First-principles data

Compound; Space group; Case; Functional; Remark; Isotropic ²⁷Al hyperfine coupling a [MHz]; Axial ²⁷Al hyperfine coupling b (A∥ = a + 2b) [MHz]
wurtzite AlN; P63mc; Si on Al's site next to Zr on Al's site, charge 0, spin 1, about C1 symmetry, nucleus: Al with 4 N at 1.87 to 1.92 Å, 2.88 Å from the atom with the most spin; DD-PBE0 on HSE06 geometries; the isotropic part lacks core polarization; 7.28; 0.60
alpha-Al2O3; R-3c; Pt_i, charge -1, spin 1/2, about C1 symmetry, nucleus: Al with 4 O at 1.77 to 2.00 Å, 2.29 Å from the atom with the most spin; r²SCAN on HSE06 geometries; "this charge is never the stable one; the isotropic part lacks core polarization"; 114; 5.75